| Compound | Symmetry | Case | Theory | Median phonon mean free path for heat conduction [nm] | κ-weighted median phonon speed [km s⁻¹] | Median lifetime of heat-carrying phonons [ps] |
|---|---|---|---|---|---|---|
| BaPdPtO₆ | P312, #149 | for T = 300 K | r2SCAN | 18 | 2.2 | 8.9 |